| formula | space group | case | method | volume [Å³ per atom] |
|---|---|---|---|---|
| Ga3AlAs4 | Amm2 | -3% uniaxial strain along [001] | GFN1-xTB (tight binding) | 23.2 |